Computed values

| Compound | Symmetry | Functional | E_f [eV per atom] |
|---|---|---|---|
| BiHgP | P3m1 | LDA | 0.11 |